Crystal, Case, Method, E_vac − E_F [eV]
MgAuIn, "(110) film, about 9 Å thick", r2SCAN meta-GGA, 4.14